transition-state theory on r2SCAN+rVV10 gives the reaction Hf(NMe2)4 → C8H23HfN4* + H* (by C-H scission; Hf(NMe2)4 = tetrakis(dimethylamido)hafnium) at a full inhibitor layer of butylphosphonic acid (bound by BuPO3H2 → PC4H10O3* + ½ H2; 5.4 per nm²), less one molecule per cell, on bare W(110) (1.48 nm² cell, gas at 10 Pa) (remark: not checked against measurements; from a constrained structure, not a true saddle; the final products' energy is unknown; the reference layer relaxed to a lower form; with estimated vibrations) a log10(r_net / s⁻¹) per site at 150 °C, competing reactions neglected of -45.2, a log10(r_net / s⁻¹) per site at 250 °C, competing reactions neglected of -37.8 and a log10(r_net / s⁻¹) per site at 350 °C, competing reactions neglected of -32.8.
transition-state theory on HSE06-D3(BJ)//r2SCAN+rVV10 predicts that the reaction O-H* + RuO4 → O-RuO3(OH)* at a full inhibitor layer of 2,2,6,6-tetramethyl-3,5-heptanedione (enol) (bound by Hthd + OH* → C11H19O2* + H2O; 1.4 per nm²), less one molecule per cell, on amorphous SiO2 with 4.1 OH/nm² (1.45 nm² supercell, gas pressure 10 Pa) (remark: not checked against measurements; its electronic state is in doubt; one patch of a glass that a learned potential made; the product can fall back, so it assumes a further step that takes 1 s; the slab has a lower form; with estimated vibrations) has a log10(r_net / s⁻¹) per site at 150 °C, competing reactions neglected of -21.4, a log10(r_net / s⁻¹) per site at 250 °C, competing reactions neglected of -19.6 and a log10(r_net / s⁻¹) per site at 350 °C, competing reactions neglected of -18.4.
transition-state theory on rev-vdW-DF2//r2SCAN+rVV10 predicts that the reaction Ru(dmbd)(CO)3 → Ru(dmbd)(CO)2* + CO* (Ru(dmbd)(CO)3 = tricarbonyl(2,3-dimethylbutadiene)ruthenium) at a full inhibitor layer of butanethiol (bound by BuSH → C4H9S* + ½ H2; 5.7 per nm²) on bare Ru(0001) (1.57 nm² cell, gas at 10 Pa) (remark: not checked against measurements; from a constrained structure, not a true saddle; other bonds change too; the final products' energy is unknown; the inhibitors move aside, over an unknown barrier; the top may be a constrained point on the way into the layer; with estimated vibrations) has a log10(r_net / s⁻¹) per site at 150 °C, competing reactions neglected of -48.6, a log10(r_net / s⁻¹) per site at 250 °C, competing reactions neglected of -39.9 and a log10(r_net / s⁻¹) per site at 350 °C, competing reactions neglected of -33.9.
transition-state theory on rev-vdW-DF2//r2SCAN+rVV10 gives the reaction Ru(chd)(CO)3 → RuC9H8O3(NH2)* (in which the surface's Si-N bond parts, with what it took from the surface in brackets; Ru(chd)(CO)3 = tricarbonyl(1,3-cyclohexadiene)ruthenium) at a full inhibitor layer of acetylacetone (enol) (bound by Hacac + NH2* → C5H7O2* + NH3; 3.4 per nm²), less one molecule per cell, on amorphous Si3N4 with 4.3 NH2 and 4.3 NH per nm² (1.16 nm² cell, gas at 10 Pa) (remark: not checked against measurements; a lower path may exist; its edge-sharing tetrahedra may be unusually reactive; one patch of a glass that a learned potential made; the product can fall back, so it assumes a further step that takes 1 s; the slab has a lower form; with estimated vibrations) a log10(r_net / s⁻¹) per site at 150 °C, competing reactions neglected of -22.1, a log10(r_net / s⁻¹) per site at 250 °C, competing reactions neglected of -20.9 and a log10(r_net / s⁻¹) per site at 350 °C, competing reactions neglected of -20.1.
transition-state theory on optB88-vdW//r2SCAN+rVV10 predicts that the reaction MoO2Cl2 → MoO2Cl* + Cl* at a full inhibitor layer of ethanol (bound by EtOH + OH* → C2H5O* + H2O; 5.9 per nm²) on amorphous HfO2 with 6.7 OH/nm² (1.19 nm² supercell, gas pressure 10 Pa) (remark: not checked against measurements; one patch of a glass that a learned potential made; the product can fall back, so it assumes a further step that takes 1 s; with estimated vibrations) has a log10(r_net / s⁻¹) per site at 250 °C, competing reactions neglected of -19.1, a log10(r_net / s⁻¹) per site at 400 °C, competing reactions neglected of -17.9 and a log10(r_net / s⁻¹) per site at 550 °C, competing reactions neglected of -17.1.
transition-state theory on rev-vdW-DF2//r2SCAN+rVV10 predicts that the reaction O-H* + MoCp2H2 → O-MoH(C5H5)2* + H2 (MoCp2H2 = bis(cyclopentadienyl)dihydridomolybdenum) on amorphous TiO2 with 4.1 OH/nm² (1.46 nm² supercell, gas pressure 10 Pa) (remark: this method missed its lab check on sticking probabilities; one patch of a glass that a learned potential made) has a log10(r_net / s⁻¹) per site at 150 °C, competing reactions neglected of -2.2, a log10(r_net / s⁻¹) per site at 250 °C, competing reactions neglected of -1.5, a log10(r_net / s⁻¹) per site at 350 °C, competing reactions neglected of -1.1 and a log10(r_net / s⁻¹) per site at 450 °C, competing reactions neglected of -0.9.
transition-state theory on optB88-vdW//r2SCAN+rVV10 predicts that the reaction O-H* + MoCl5 → O-MoCl4* + HCl at a full inhibitor layer of trichloro(propyl)silane (bound by Si(nPr)Cl3 + H* → SiC3H7Cl2* + HCl; 2.7 per nm²) on amorphous Al2O3 with 7.2 OH/nm² (1.11 nm² supercell, gas pressure 10 Pa) (remark: not checked against measurements; one patch of a glass that a learned potential made; the slab has a lower form; with estimated vibrations) has a log10(r_net / s⁻¹) per site at 250 °C, competing reactions neglected of -4.5, a log10(r_net / s⁻¹) per site at 400 °C, competing reactions neglected of -3.7 and a log10(r_net / s⁻¹) per site at 550 °C, competing reactions neglected of -3.2.
transition-state theory on r2SCAN+rVV10 predicts that the reaction O-H* + Hf(NMe2)4 → O-Hf(NMe2)3* + HNMe2 (Hf(NMe2)4 = tetrakis(dimethylamido)hafnium) at a full inhibitor layer of acetic acid (bound by AcOH + OH* → C2H3O2* + H2O; 5.7 per nm²), less one molecule per cell, on wz-CoO(0001) with 5.7 bridging OH nm⁻², as a model of the native oxide on cobalt (1.40 nm² supercell, gas pressure 10 Pa) (remark: not checked against measurements; with estimated vibrations) has a log10(r_net / s⁻¹) per site at 150 °C, competing reactions neglected of -12.9, a log10(r_net / s⁻¹) per site at 250 °C, competing reactions neglected of -11.9 and a log10(r_net / s⁻¹) per site at 350 °C, competing reactions neglected of -11.1.
transition-state theory on rev-vdW-DF2//r2SCAN+rVV10 predicts that the reaction [C5H4N]* + Ru(chd)(CO)3 → [C5H4N]Ru(chd)(CO)2* + CO (Ru(chd)(CO)3 = tricarbonyl(1,3-cyclohexadiene)ruthenium) at a full inhibitor layer of pyridine (bound by pyridine → C5H4N* + ½ H2; 4.5 per nm²) on bare (100) face of TiN (1.78 nm² supercell, gas pressure 10 Pa) (remark: not checked against measurements; from a constrained structure, not a true saddle; its electronic state is in doubt; the final products' energy is unknown; with estimated vibrations) has a log10(r_net / s⁻¹) per site at 150 °C, competing reactions neglected of -75.8, a log10(r_net / s⁻¹) per site at 250 °C, competing reactions neglected of -61.9 and a log10(r_net / s⁻¹) per site at 350 °C, competing reactions neglected of -52.4.
transition-state theory on rev-vdW-DF2//r2SCAN+rVV10 gives the reaction O-H* + Ru(tmm)(CO)3 → O-Ru(CO)3(tmm·H)* (Ru(tmm)(CO)3 = tricarbonyl(trimethylenemethane)ruthenium) at a full inhibitor layer of trimethoxy(propyl)silane (bound by Si(nPr)(OMe)3 + H* → SiC5H13O2* + CH4O; 2.3 per nm²) on hydroxylated ZrO2(-111) in the monoclinic phase, with 4.5 bridging OH/nm² (1.33 nm² supercell, gas pressure 10 Pa) (remark: not checked against measurements; from a constrained structure, not a true saddle; the final products' energy is unknown; with estimated vibrations) a log10(r_net / s⁻¹) per site at 150 °C, competing reactions neglected of -41.1, a log10(r_net / s⁻¹) per site at 250 °C, competing reactions neglected of -33.4 and a log10(r_net / s⁻¹) per site at 350 °C, competing reactions neglected of -28.1.
transition-state theory on r2SCAN+rVV10 gives the reaction [C4H7O]* + Ru(EtCp)2 → EtCp* + [C4H7O]Ru(EtCp)* (Ru(EtCp)2 = bis(ethylcyclopentadienyl)ruthenium) at a full inhibitor layer of butanal (bound by butanal → C4H7O* + ½ H2; 6.1 per nm²) on clean (0001) surface of cobalt (1.47 nm² supercell, gas pressure 10 Pa) (remark: not checked against measurements; a structure isn't fully relaxed; a surface atom is drawn up, over an unknown barrier; from a constrained structure, not a true saddle; the final products' energy is unknown; with estimated vibrations) a log10(r_net / s⁻¹) per site at 150 °C, competing reactions neglected of -97.4, a log10(r_net / s⁻¹) per site at 250 °C, competing reactions neglected of -79.0 and a log10(r_net / s⁻¹) per site at 350 °C, competing reactions neglected of -66.5.
transition-state theory on r2SCAN+rVV10 predicts that the reaction [C5H4N]* + Mo(cht)(CO)3 → [C5H4N]Mo(cht)(CO)2* + CO (Mo(cht)(CO)3 = tricarbonyl(cycloheptatriene)molybdenum) at a full inhibitor layer of pyridine (bound by pyridine → C5H4N* + ½ H2; 4.6 per nm²) on clean (110) surface of molybdenum (1.54 nm² supercell, gas pressure 10 Pa) (remark: not checked against measurements; a higher saddle may lie on the way; a spectator ligand has slipped on or left its metal; from a constrained structure, not a true saddle; with estimated vibrations) has a log10(r_net / s⁻¹) per site at 150 °C, competing reactions neglected of -46.8, a log10(r_net / s⁻¹) per site at 250 °C, competing reactions neglected of -38.6 and a log10(r_net / s⁻¹) per site at 350 °C, competing reactions neglected of -33.0.
transition-state theory on HSE06-D3(BJ)//r2SCAN+rVV10 gives the reaction AsH3 → AsH2* + H* (opening one of the surface's Si-Si bonds) on hydrogen-terminated silicon (110) surface with one H atom on each topmost Si (1.25 nm² supercell, gas pressure 10 Pa) (remark: r2SCAN+rVV10 missed its lab check on sticking probabilities; the product can fall back, so it assumes a further step that takes 1 s; with estimated vibrations) a log10(r_net / s⁻¹) per site at 150 °C, competing reactions neglected of -20.3, a log10(r_net / s⁻¹) per site at 250 °C, competing reactions neglected of -16.1, a log10(r_net / s⁻¹) per site at 350 °C, competing reactions neglected of -13.4 and a log10(r_net / s⁻¹) per site at 450 °C, competing reactions neglected of -12.8.
transition-state theory on r2SCAN+rVV10 gives the reaction C3H9Si* + H2 → C3H10Si + H* at a full inhibitor layer of (dimethylamino)trimethylsilane (bound by SiMe3(NMe2) + H* → SiC3H9* + C2H7N; 3.9 per nm²) on amorphous Ta2O5 with 4.7 OH/nm² (1.27 nm² supercell, gas pressure 10 Pa) (remark: this method missed its lab check on layers' densities and losses; one patch of a glass that a learned potential made; the loss may only thin the layer; the slab has a lower form; with estimated vibrations) a log10(r_net / s⁻¹) per site at 150 °C, competing reactions neglected of -25.4, a log10(r_net / s⁻¹) per site at 250 °C, competing reactions neglected of -20.1, a log10(r_net / s⁻¹) per site at 350 °C, competing reactions neglected of -16.5 and a log10(r_net / s⁻¹) per site at 450 °C, competing reactions neglected of -13.9.
transition-state theory on optB88-vdW//r2SCAN+rVV10 gives the reaction [CH3S]* + HfCl4 → Cl* + [CH3S]HfCl3 at a full inhibitor layer of methanethiol (bound by MeSH → CH3S* + ½ H2; 6.1 per nm²), less one molecule per cell, on clean (111) surface of copper (1.48 nm² supercell, gas pressure 10 Pa) (remark: not checked against measurements; no saddle was found; the products lie above the transition state; with estimated vibrations) a log10(r_net / s⁻¹) per site at 150 °C, competing reactions neglected of -9.1, a log10(r_net / s⁻¹) per site at 250 °C, competing reactions neglected of -3.8 and a log10(r_net / s⁻¹) per site at 350 °C, competing reactions neglected of -0.4.